Computed values

Crystal & Space group & System & Functional & Remark & Result \\
\hline
polar orthorhombic (Pca21) Hf0.5Zr0.5O2 with Sr on 3.12% of the cation sites and compensating vacancies on 1.56% of the O sites & - & (001) film at -3% biaxial strain, one quasi-random Zr16Hf15SrO63 cell, uniform polarization reversal through the tetragonal structure & r2SCAN+rVV10 & - & average anion displacement during polarization switching, measured against the cations 0.556 Å; average effective charge carried by an anion during switching -2.07 e \\
the third intermediate in the aqueous cleavage of the Si-N bond of SiF3-NHSiH3 (a cluster model of silicon nitride) by H3PO4 & - & 6 further explicit waters, etchant at 1 mol/L, associative path; at this point: adduct & B3LYP-D4/C-PCM & - & Si(central)–N(leaving) bond length 1.964 Å \\
P21/c ZrO2 with 6.25% of the cations replaced by Nd, charge-balanced by O vacancies at 1.56% site concentration & - & lattice-matched to the polar phase's (111) plane under +2% biaxial strain, own minimum-energy orientation, cation disorder from a single Zr30Nd2O63 SQS & r2SCAN+rVV10 & - & cell volume normalised by the number of cation sites 34.49 Å3; average in-plane normal stress, (σ1 + σ2)/2, tension positive -1.5 GPa \\
amorphous indium gallium zinc oxide with an atomic ratio of In:Ga:Zn = 2:1:3 & - & O atom (bonded to 4 Zn; 2.95 Å from the defect) at an O vacancy holding one H (charge +1; as H on metal; the missing O was bonded to 1 In and 2 Zn; nearest metals Zn at 1.8 Å, In at 2.0 Å, Zn at 2.6 Å, Zn at 3.4 Å and Zn at 3.4 Å) & DFT-r2SCAN & not checked against measurements; a learned potential made the glass; without the cell's charged background, about 0.2 eV higher per unit of positive charge; with the core hole its sign may differ & initial-state O 1s core-level binding energy shift relative to the O average in the defect-free film 0.09 eV; initial-state O 1s core-level binding energy shift relative to the same atom in the defect-free structure 0.21 eV \\
SiTi & Pnma, #62 & V_Ti–I complex & RPBE on rescaled r2SCAN geometries & not checked against measurements; the lowest interstitial has a host atom off its site, which may take a high barrier to reach; in the undisturbed crystal it would dissolve less, bind to vacancies much more strongly and perhaps move faster; the small cell strains the interstitial, raising its energy & base-10 logarithm of the number of vacancies per host atom needed to bind half of the iodine atoms at 100 °C -68.4; base-10 logarithm of the number of vacancies per host atom needed to bind half of the iodine atoms at 400 °C -37.8; base-10 logarithm of the number of vacancies per host atom needed to bind half of the iodine atoms at 800 °C -23.6 \\
ZrN & Fm-3m & under a constant hydrostatic pressure of 4 GPa, in tension along [100], other stresses relaxed, stress and strain counted from the hydrostatic state & DFT-r2SCAN & - & true stress at 1% tensile strain 5.06 GPa; true stress at 2.5% tensile strain 11.7 GPa; true stress at 5% tensile strain 20.7 GPa; true stress at 7.5% tensile strain 27.1 GPa \\
AlCV2 & P6_3/mmc, #194 & Li_i migration & DFT-r2SCAN & not checked against measurements; a structure wasn't relaxed in its final electronic state & migration energy in the (001) plane 0.72 eV; upper bound on the migration barrier for three-dimensional diffusion 3.92 eV; transition-state solution energy of Li, highest saddle, vs. elemental bulk Li 3.45 eV \\
gas-phase dissociative ionization e⁻ + Si(iBu)Cl3 → Si(iBu)Cl2⁺ + Cl + 2 e⁻ & - & - & CCSD(T)//ωB97X-D3(BJ) & not checked against measurements & reaction threshold energy from thermochemistry at 0 K 11.72 eV \\
an extra N atom in amorphous Ta50Si20N30 & - & mean over cells, without zero-point energy & RPBE on rescaled r2SCAN geometries & not checked against measurements; exchange with the host's own atoms wasn't searched, and may be easier; for H in metallic glasses such barriers are mostly above the measured ones; a learned potential made the glass & permeability activation energy EΦ per atom referenced to N2(g) 1.17 eV \\
OH/H-terminated Si0.5Ge0.5(100) (OH on Si and H on Ge of each dimer, alternating sides along the row) & - & F atom (bonded to Si of the surface; F-surface Si 1.61 Å; one of 2 alike) of reacted ClF3 (split into Cl (on Si) and 3 × F (on Si)), 0.82 nm⁻² coverage & HSE06 ΔSCF on r2SCAN+rVV10 geometries & one random arrangement of the alloy; other products may be lower & F 1s core ionization energy (relative to the vacuum level of the surface with no adsorbate, calibrated using one experimental peak) 689.38 eV \\
amorphous In-Zn oxide (In:Zn = 1:3) & - & Zn atom (bonded to 5 O; 3.32 Å from the defect) at an O vacancy holding one H (charge -1; as H on metal; the missing O was bonded to 1 In and 3 Zn; nearest metals In at 1.7 Å, Zn at 1.9 Å, Zn at 2.0 Å, Zn at 2.2 Å and Zn at 3.1 Å) & LAK on r2SCAN geometries & such values missed their lab check; a learned potential made the glass; it may ionize in a larger cell; metals trap two of the electrons, and in HSE06 such forms are almost never as stable as charge +1 & C_Q (e²qQ/h) of ⁶⁷Zn -12.1 MHz \\
clean AlN(10-10) & - & ordered monolayer of the carboxylic acid C13H23F3O2 (R-COOH → RCOO* + H*, R = 12,12,12-trifluorododecyl, H* on a surface anion), 1-molecule cell, 3.24 molecules/nm² & rev-vdW-DF2 & - & number of tail bonds in the gauche conformation 0 per cell; mean molecule–substrate bond count 2 per molecule; average adsorbate–substrate bond length d(O–Al) 1.89 Å \\
HfO4Zr & P-1, #2 & P_O, ordered alloy, host site 2i (neighbors: 1 × Hf, 2 × Zr, 1 × O, ⟨d⟩ = 2.20 Å), growth limit of lowest defect formation energy, μ − μ(element) = 0 eV for P and -3.99 eV for O & r2SCAN with HSE06 band edges & an unsure finite-size correction; not checked against measurements & E_form at the VBM (q = +7) -13.56 eV; E_form at the VBM (q = +6) -10.78 eV \\
a-Ga-Zn-O (cation ratio Ga:Zn = 5:1) & - & Ga atom (neighbours O at 1.84, 1.84 and 1.87 Å; H at 1.55 Å; nearest metal Ga at 2.78 Å; 1.55 Å from the defect) at an O vacancy holding two H (charge 0; as two H on metals; the missing O was bonded to 3 Ga; nearest metals Ga at 1.7 Å, Ga at 1.9 Å, Ga at 2.3 Å, Ga at 3.3 Å and Ga at 3.4 Å) & LAK on r2SCAN geometries & such values missed their lab check; a learned potential made the glass & ⁷¹Ga QCC (C_Q) -27.3 MHz; asymmetry ηQ of the quadrupole coupling tensor 0.71 \\
monoclinic HfO2 & - & Sc_Hf–Zr_Hf pair, in the q = -1 charge state & DFT-r2SCAN & such values missed their lab check & O 1s EB(defective) − EB(pristine) in the initial-state picture for an atom 0.6 Å from the defect centre -0.44 eV; O 1s EB(defective) − EB(pristine) in the initial-state picture for an atom 2.3 Å from the defect centre -0.40 eV; O 1s EB(defective) − EB(pristine) in the initial-state picture for an atom 2.4 Å from the defect centre -0.16 eV; O 1s EB(defective) − EB(pristine) in the initial-state picture for an atom 2.5 Å from the defect centre -0.44 eV; initial-state O 1s core-level binding-energy shift relative to the perfect crystal, averaged over 2 atoms 2.9 Å from the defect center -0.15 eV; O 1s binding energy shift from the defect-free crystal in the initial-state approximation, for one atom 3.0 Å from the defect centre (lower value of 2 site types at this distance) -0.44 eV \\
clean RuAl(110) & - & ordered monolayer of the thiol C4H10S (R-SH → RS* + ½ H2, R = butyl), 2-molecule cell, 5.32 molecules/nm² & rev-vdW-DF2 & this kind of calculation missed its lab check; r2SCAN+rVV10's magnetism here may be an artefact; such changes were mostly too negative & work function change upon coating -1.42 eV \\
a single Pt adatom on Pd(100) & - & - & DFT-PBEsol & the same calculation in r2SCAN+rVV10 missed its lab check on barriers & hopping barrier along the easiest diffusion direction 1.096 eV; surface exchange barrier 0.677 eV \\
beta-Ga2O3 & C2/m, #12 & In_Ga–Li_i pair, charge +1, on the Ga site with 6 O at 1.94 to 2.07 Å, atom: In with 6 O at 2.07 to 2.21 Å, part of the defect & HSE06 ΔSCF on r2SCAN geometries & such values missed their lab check, which had only other elements & ΔEB(In 3d) relative to In_Ga (q = 0) 0.44 eV \\
Rh substituting for one Si atom in the top layer of the Co/Si-terminated CoSi(100) surface & - & - & RPBE on rescaled rev-vdW-DF2 geometries & the same calculation in rev-vdW-DF2 missed its lab check on pure metals & impurity segregation energy, E(this site) − E(same site type 4.4 Å deep) -0.55 eV \\
amorphous indium gallium zinc oxide with an atomic ratio of In:Ga:Zn = 5:1:3 & - & O atom (bonded to 3 In and 1 Ga at 2.13 to 2.29 Å), defect-free, melt-quenched sample 6 & r2SCAN with semicore states & such values missed their lab check; a learned potential made the glass & ¹⁷O NMR quadrupolar coupling parameter C_Q 3.06 MHz \\
fourth transition state in the aqueous cleavage of the Si-Si bond of SiHF-Si on an edge of a ten-atom cage cut from silicon and capped with H, as on a (100) face (a cluster model of silicon) by F⁻ with NH4⁺ & - & 3 further explicit waters, etchant at 1 mol/L, its parts already together, associative path; at this point: H transfer & B3LYP-D4/C-PCM & - & Si–Si(leaving group) distance 4.365 Å; imag. freq. (abs. value) 900 cm-1 \\
bare amorphous InGaZnO4 & - & band of the antisymmetric Al-C stretch of CH3 bonded to Al (mixed with the skeletal bend at Al bonded to two C and two O; one mode per cell) at the reacting site before the step AlMe2* → AlMe* + Me* (earlier: AlMe3 monomer dissociates at its bond to Me), slab model with a cell area of 1.2 nm² & DFT-PBEsol & one small patch, and a learned potential made the glass & mean length of the bonds involved in the stretch 1.976 Å \\
amorphous SiO2 with 4.1 OH per nm² & - & band of the torsion of CH3 bonded to N (mixed with the antisymmetric Hf-N stretch of N bonded to two C and Hf; rock of CH3 bonded to N; one mode per cell) at the reacting site before the step O-H* + O-Hf(C5H5)(NMe2)2* → (O)2Hf(C5H5)(NMe2)* + HNMe2 (earlier: HfCp(NMe2)3 binds at O-H and loses NMe2 as HNMe2), 1.5 nm² cell & r2SCAN+rVV10 & such values missed their lab check in r2SCAN+rVV10; one small patch, and a learned potential made the glass & vibrational frequency in the harmonic approximation 341 cm-1; harmonic wavenumber ν̃ of the deuterated analogue (D instead of H) 299 cm-1 \\
m-O2Zr & - & Ge_Zr–Nb_Zr pair, charge 0, spin 1/2, about C1 symmetry, nucleus: O with 1 Ge at 1.84 Å and 2 Zr at 2.12 to 2.16 Å, 1.84 Å from the atom with the most spin & r2SCAN on HSE06 geometries & this charge is never the stable one & ¹⁷O quadrupolar coupling constant CQ -4.48 MHz; spin density integrated over the atom's Voronoi cell 0.080 electrons \\
amorphous indium gallium zinc oxide with an atomic ratio of In:Ga:Zn = 1:3:6 & - & Zn atom (bonded to 4 O at 1.89 to 2.12 Å), defect-free, melt-quenched sample 7 & r2SCAN with semicore states & such values missed their lab check; a learned potential made the glass & C_Q (e²qQ/h) of ⁶⁷Zn -23.2 MHz \\
AlRh & Pm-3m, #221 & Ge diffusing by the vacancy mechanism, substitutional on the Al site, paired with V_Al & DFT-r2SCAN & not checked against measurements & solute–vacancy binding energy (positive = attractive) 0.42 eV \\
silicon nitride wet-etch step in which water, aided by H3PO4, cleaves the Si-N bond of the model cluster Si(NH2)(OH)2-NHSiH3 in aqueous solution & - & 1 M etchant, 3 more waters treated explicitly, associative channel & ωB97M-V/C-PCM//B3LYP-D4 & this method missed its lab check; another of the molecules may react from a side branch more easily; ωB97M-V's Si-N barriers are far below those from measured etch rates & Gibbs free energy barrier at 25 °C (largest rise from the reactants or any preceding minimum) 29.7 kJ mol⁻¹; log10(k_Eyring/s⁻¹) per bond at 25 °C with 1 mol/L etchant 7.6 \\
4H-SiC & P63mc & Ir on Si's site, 4H polytype, charge -2, spin 3/2, on the hexagonal site of Si, about C3v symmetry, nucleus: C with 4 Si at 1.87 to 1.90 Å, 4.8 Å from the atom with the most spin, mean of 3 alike & DFT-HSE06 & - & ¹³C isotropic hyperfine parameter a_iso 3.92 MHz; dipolar ¹³C hyperfine coupling constant T (A∥ = a_iso + 2T) 0.37 MHz; spin density integrated over the atom's Voronoi cell 0.010 electrons; integrated s spin density inside the atomic PAW sphere 0.002 electrons; p contribution to the site's PAW-sphere spin magnetisation 0.004 electrons \\
Al on the Si site at the coincidence interface between tetragonal MoSi2(110) and Ti-terminated TiN(111) & - & area per solute 0.71 nm², supercell with 4:9 surface cells, rotation angle 0.1°, in-plane strains in TiN of 0.9% and 0.6% & DFT-PBEsol & not checked against measurements; an idealized interface, with no sites tried inside the TiN & solute segregation energy to the energetically preferred site from a substitutional site in bulk MoSi2 (negative if bound) 0.02 eV \\
polar o-phase (Pca21) ZrO2 (001) film with 6 layers of metal ions and vacuum on both sides & - & polar axis along c, 1×2 supercell, positive face with 2 added OH⁻ and negative face with 2 added H⁺, 1 substitutional Ta on Zr and 1 substitutional N on O per 53 Å² cell, dopants in the outermost cation plane on the negative side & r2SCAN+rVV10 & not checked against measurements & energy of solution with monoclinic TaON as reactant and monoclinic ZrO2 as product -0.544 eV per Ta \\
bulk CoO & Fm-3m & etch reaction CoO(s) + 2 HCl(g) + pyridine(g) → CoCl2(py)(g) + H2O(g) (py = pyridine) & r2SCAN+rVV10 & - & overall reaction energy, normalised to the number of atoms removed -0.67 eV \\
O-covered InP(110) at a coverage of 16.3 O atoms/nm², starting from the clean surface & - & reaction 1/2 O2(g) → O(surface), in-plane supercell area: 1.47 nm2 & r2SCAN+rVV10 & this method missed its lab check on metals; a rebuilt layer, which a real surface needn't reach & ΔEr averaged over coverage from 0 to this value -3.14 eV; average reaction energy from 12.2 per nm² to this coverage -3.15 eV \\